Simulation summary

| Formula | Space group | System | Functional | Result |
|---|---|---|---|---|
| Cu | Fm-3m | adsorbed atomic Br on the (100) surface, unreconstructed, with the step along [011], on the vicinal (9 -1 1) surface with terraces 11.4 Å wide, one Br per 7.6 Å of step, with Br in the terrace's middle, bonded to 4 Cu of the terrace | PBEsol | vertical distance above the unrelaxed terrace plane 1.77 Å; minimum Br-Cu distance 2.53 Å |
| Ir | Fm-3m | solute W on the (111) surface, unreconstructed, with the B step (close-packed, with a triangular microfacet), on the vicinal (332) surface with terraces 12.5 Å wide, one W per 8.1 Å of step, with W as an adatom on the terrace, in an hcp hollow | PBEsol | vertical distance above the unrelaxed terrace plane 1.68 Å; minimum W-Ir distance 2.35 Å |